With PBEsol, we obtain for Cd$_2$SnHgS$_2$Te$_2$ (Cm) (remark: doubtful: the cell and its end members may not have kept one structure) a ΔE$_{mix}$ vs. Cm CdHgSTe and Cm CdSnSTe of 38.47 meV per atom.